Computed values

At the transition-state theory on optB88-vdW//r2SCAN+rVV10 (no better than guessing on published processes) level, the initial uptake of Si2Cl6 after the inhibitor (dimethylamino)trimethylsilane (100 Pa; a layer with a one-molecule gap in each cell wherever it stays) on Si(100)-(2×1), with one H on each dimer atom versus amorphous SiO2 with 4.1 OH per nm² (precursor at 10 Pa) (remark: r2SCAN+rVV10 missed its lab check on sticking probabilities; first steps on ideal surfaces, not a film's selectivity; one patch of a glass that a learned potential made; the limits are for a further step that takes 1 s or no time; the slab has a lower form; this approach missed its lab check on selectivity) shows a lower limit on log10 of the uptake rate on H-terminated Si normalized to that on SiO2 at 250 °C of -5.9 and a high end of the range of log10(rate of uptake on Si with H termination / rate on SiO2) at 250 °C of -2.6.